Calculated properties

MnFe4Si3 (space group Amm2), interstitial Cl / r2SCAN / binding energy Eb of one inserted Cl atom -2.94 eV / effective volume of one added chlorine atom 11.5 Å^3 / change in the cell's net magnetic moment due to a single chlorine interstitial -3.33 Bohr magnetons
ORhSc3 (space group Cmcm, No. 63), Cl_i / PBEsol (remark: with one O atom pushed out of its site) / binding energy Eb of one inserted Cl atom 0.75 eV / effective volume of one added chlorine atom 27.5 Å^3
kotulskite (PdTe) (space group P63/mmc, No. 194), Cl_i / r2SCAN / binding energy Eb of one inserted Cl atom -1.21 eV / effective volume of one added chlorine atom 29.0 Å^3 / change in the cell's net magnetic moment due to a single chlorine interstitial 0.00 Bohr magnetons
CCoN2 (space group P63/mmc, No. 194), Cl_i / r2SCAN (remark: with the framework broken) / binding energy Eb of one inserted Cl atom -3.18 eV
orthorhombic CV2, Cl_i / r2SCAN (remark: with one C atom pushed out of its site, with the framework broken) / binding energy Eb of one inserted Cl atom -2.23 eV
V4C3 (space group Cmmm), interstitial Cl / r2SCAN / binding energy Eb of one inserted Cl atom -2.22 eV / effective volume of one added chlorine atom 14.8 Å^3 / change in the cell's net magnetic moment due to a single chlorine interstitial 0.00 Bohr magnetons
Gd2Mo3O12 (space group P-421m, No. 113), Cl_i / r2SCAN / binding energy Eb of one inserted Cl atom -0.81 eV / effective volume of one added chlorine atom -12.6 Å^3 / change in the cell's net magnetic moment due to a single chlorine interstitial 1 Bohr magnetons
pyrochlore Gd2O7Ru2, Cl_i / r2SCAN (remark: with one O atom pushed out of its site, with the framework broken) / binding energy Eb of one inserted Cl atom -3.84 eV
HfNZr4 (space group C2/c, No. 15), Cl_i / r2SCAN / binding energy Eb of one inserted Cl atom 1.69 eV / effective volume of one added chlorine atom 15.0 Å^3 / change in the cell's net magnetic moment due to a single chlorine interstitial 0.00 Bohr magnetons
Cd4SeS3 (space group Pmn21), interstitial Cl / r2SCAN+rVV10 (remark: with the framework broken) / binding energy Eb of one inserted Cl atom -0.73 eV
Zr7N8 (space group P-1), interstitial Cl / r2SCAN / binding energy Eb of one inserted Cl atom -2.74 eV / effective volume of one added chlorine atom 13.7 Å^3 / change in the cell's net magnetic moment due to a single chlorine interstitial 0.00 Bohr magnetons
C2HfTa (space group R-3m, No. 166), Cl_i / r2SCAN (remark: with one C atom pushed out of its site, with the framework broken) / binding energy Eb of one inserted Cl atom -6.42 eV
Zn3Te2Se (space group Cc), interstitial Cl / r2SCAN+rVV10 (remark: with the framework broken) / binding energy Eb of one inserted Cl atom -1.02 eV
HfN4Zr2 (space group Cmcm, No. 63), Cl_i / r2SCAN (remark: may include the filling of a band, with the framework broken) / binding energy Eb of one inserted Cl atom -1.52 eV
Hf3N4Zr2 (space group C2/m, No. 12), Cl_i / r2SCAN / binding energy Eb of one inserted Cl atom -0.46 eV / effective volume of one added chlorine atom 12.3 Å^3 / change in the cell's net magnetic moment due to a single chlorine interstitial 0.00 Bohr magnetons
Cu4Pd15Sc (space group P4/mmm, No. 123), Cl_i / r2SCAN (remark: with the framework broken) / binding energy Eb of one inserted Cl atom -2.38 eV
N2V3 (space group R-3c, No. 167), Cl_i / r2SCAN (remark: with one N atom pushed out of its site, with the framework broken) / binding energy Eb of one inserted Cl atom -3.91 eV
Mo2Si (space group I4/mcm, No. 140), Cl_i / r2SCAN / binding energy Eb of one inserted Cl atom -4.57 eV / effective volume of one added chlorine atom 23.0 Å^3 / change in the cell's net magnetic moment due to a single chlorine interstitial 0.00 Bohr magnetons
B2Ru5Ta3 (space group P4/mbm, No. 127), Cl_i / r2SCAN / binding energy Eb of one inserted Cl atom -5.09 eV / effective volume of one added chlorine atom 17.7 Å^3 / change in the cell's net magnetic moment due to a single chlorine interstitial 0.00 Bohr magnetons
B2Fe6Ga (space group Immm, No. 71), Cl_i / r2SCAN / binding energy Eb of one inserted Cl atom -3.95 eV / effective volume of one added chlorine atom 23.5 Å^3 / change in the cell's net magnetic moment due to a single chlorine interstitial 0.82 Bohr magnetons